Hf3PbC in Cmcm | LDA (remark: doubtful: it includes the strain energy of another functional's geometry) | formation energy per atom: -0.56 eV/atom
Ti3GaC in Cmcm, -2.4% uniaxial strain along [001] | r2SCAN | distance from titanium to the furthest atom in its first coordination sphere: 2.112 Å | average lateral strain: 0.587 %
HfCuZn in Immm | vdW-DF2 | computed E_gap: 0.00 eV
Ca2Se3 in I41md | LDA | V/N: 22.7 Å³ per atom
CaCo2Ge2 in I4/mmm, on the lattice of BaCo2Ge2 | HSE06 | near-Fermi-level density of states (DOS, window half-width ≈ 0.2 eV): 0.204 states/eV per atom
WMo2Se2Te4 in P3m1, +2% biaxial strain in the (0001) plane, other dimensions held | r²SCAN+rVV10 | average distance from each atom to its closest neighbor: 2.673 Å | shortest Te nearest-neighbour distance: 2.717 Å | distance from tellurium to the furthest atom in its first coordination sphere: 2.718 Å
Ga2NP in R3m, +3% biaxial strain in the (0001) plane | r2SCAN | total energy per atom referenced to zero strain: 20.12 meV per atom | mean in-plane stress σ_∥ (positive = tensile): 6.574 GPa
ordered Hf1.5Zr0.5Pd in P4mm | PET-MAD-S 1.6 (machine-learned potential) | highest zone-center phonon frequency of the computed cell: 186.5 cm^-1
ordered Mg0.75Hg0.25S0.5Se0.5 in R3m | HSEsol | computed E_gap: 2.02 eV
KNbTe2 in P6_3/mmc | r2SCAN (remark: without LO-TO splitting) | top zone-centre optical mode: 255 cm^-1
MoRu3Cu2 in P4/mmm | r2SCAN | near-Fermi-level density of states (DOS, window half-width ≈ 0.2 eV): 1.332 states/eV per atom | unscreened plasma energy averaged over polarisation directions: 6.207 eV | basal-plane Drude plasma energy ħω_p: 6.897 eV | Drude plasma energy ħω_p along the c axis: 4.522 eV | directionally averaged resistivity–mean free path product: 5.531 10⁻¹⁶ Ω m² | bulk resistivity × MFP, basal plane: 4.563 10⁻¹⁶ Ω m²
Al2In2PAs3 in C2/m, +2.4% biaxial strain in the (001) plane | CHGNet 0.3.0 (machine-learned potential) | V/N: 21.9 Å³ per atom